1. Pb2CdS3 (No. 164): DFT (LDA) hole mass (harmonic mean over directions) 0.411 m_e, shear modulus (Hill average) 30.50 GPa, Young's modulus (Hill average) 80.26 GPa, elastic constant C11 110.8 GPa, elastic constant C12 52.86 GPa
2. CrB-type ZrSi, +3% equibiaxial strain in (010): DFT-HSE06 lowest optical phonon at the zone centre (negative if imaginary) 137.2 cm⁻¹
3. face-centered tetragonal In, +3% equibiaxial strain in (100): DFT-r2SCAN lattice constant c 5.234 Å, density 6.994 g/cm³, mean distance to the nearest neighbour 3.146 Å, shortest distance from In to its first shell of neighbours 3.146 Å, longest distance from In to its first shell of neighbours 3.473 Å, strain normal to the (100) plane -2.184 % [experimental value: unstrained In (A6, I4/mmm): density = 7.31 g/cm³ (298 K); unstrained In (tetragonal, I4/mmm): a = 3.251, c = 4.947 Å (299 K)]
4. ordered Hg0.375Zn0.625S0.625Se0.375 (No. 156): PET-MAD-S 1.6 (machine-learned potential) energy of formation -0.65 eV per atom
5. VPd2Ag (No. 123): DFT-PBEsol density 10.57 g/cm³, mean distance to the nearest neighbour 2.658 Å, lattice constant a 2.751 Å, lattice constant c 7.713 Å, mean distance from the Ag site to its 12 nearest neighbours 2.822 Å
6. CaLaIn4 (No. 44): DFT-PBEsol volume 26.9 Å³ per atom
7. ordered Mg0.2Cd0.8S (No. 160), -3.6% equibiaxial strain in (11-20): DFT-HSE06 strain normal to the (11-20) plane 3.683 %
8. LaIn2AuO6 (No. 2): DFT-PBEsol volume 13.7 Å³ per atom
9. TiMoVCrC2 (No. 99): optB88-vdW density of states within about 0.2 eV of the Fermi level 0.472 states/eV per atom
10. Pd5Zn2Cu (I4/mmm): DFT-HSE06 (remark: doubtful) density of states within about 0.2 eV of the Fermi level 0.217 states/eV per atom
11. Cs2RbWBr6 (No. 225): DFT-r2SCAN energy of formation -1.37 eV per atom
12. Cd2InBiO6 (R3): vdW-DF-cx energy of formation -1.23 eV per atom
13. ZnN6 (No. 14), -0.75% [010] uniaxial strain: r2SCAN+D3(BJ) lowest optical phonon at the zone centre (negative if imaginary) 34.12 cm⁻¹
14. Ti4IrAu (No. 123): PET-OMat-S (machine-learned potential) elastic constant C44 97.99 GPa, Poisson's ratio (Hill average) 0.317, longitudinal speed of sound in a polycrystal 4.801 km/s, transverse speed of sound in a polycrystal 2.485 km/s, elastic Debye temperature 325.9 K
15. NbVCu2Ge4 (No. 99): PET-OMAD-S (machine-learned potential) shear modulus (Hill average) 73.57 GPa, Young's modulus (Hill average) 187.9 GPa, elastic constant C11 220.4 GPa, elastic constant C12 129.1 GPa, elastic constant C13 92.51 GPa, elastic constant C33 204.3 GPa
16. Na2MgSiS4 (No. 121): DFT-HSE06 calculated band gap 4.20 eV
17. AlAsS3Se (P1): DFT-HSE06 calculated smallest direct gap 2.545 eV
18. VCo3 (No. 221): DFT-HSE06 density of states within about 0.4 eV of the Fermi level 0.358 states/eV per atom
19. Hf2GaP (No. 63): DFT-HSE06 energy of formation -0.99 eV per atom
20. Rb2LiInBr2Cl4 (P-1): MACE-MPA-0 (machine-learned potential) volume 31.3 Å³ per atom
21. ZnSnO3 (No. 148), fixed ZnTiO3 cell: DFT-PBEsol mean distance to the nearest neighbour 1.956 Å, mean distance from the Sn site to its 6 nearest neighbours 2.033 Å
22. InAl2GaAs2Sb2 (Pm), +0.75% biaxial strain in the (010) plane: GW (G0W0@r2SCAN) calculated band gap 0.82 eV
23. In4AsBi3 (No. 215): HISS volume 34.9 Å³ per atom
24. Ca3CuSn2 (P4/mmm): DFT-HSE06 calculated band gap 0.00 eV
25. Cs3La2ScS6 (No. 8): DFT-HSE06 (remark: doubtful) mean electron mass 0.64 electron masses
26. ordered Cd0.5Zn0.5Sc2O4 (No. 216): DFT-r2SCAN (remark: without LO-TO splitting) top optical phonon 660 cm⁻¹
27. ordered Ti0.5Zr0.5TaSi (No. 107): DFT-r2SCAN lattice constant a 3.801 Å, lattice constant c 14.43 Å, density 8.876 g/cm³, mean distance to the nearest neighbour 2.700 Å
28. Ir3Pd3Ge2Si (No. 174): PBEsol+DMFT largest lasting moment of a d shell in the paramagnet 0.025 μB, largest instantaneous moment of a d shell 0.754 μB, mass enhancement of the quasiparticles 1.018
29. Ba3La (No. 187): DFT (LDA) (remark: without LO-TO splitting) top optical phonon 97 cm⁻¹
30. HgGaI (P3m1): vdW-DF-cx energy of formation -0.34 eV per atom
31. LaLuScCd3 (I4/mmm), on the lattice of LaLuScAg3: HISS density of states within about 0.4 eV of the Fermi level 0.635 states/eV per atom
32. CoMnB (No. 69): PBEsol+DMFT largest lasting moment of a d shell in the paramagnet 1.032 μB, largest instantaneous moment of a d shell 2.190 μB, mass enhancement of the quasiparticles 2.047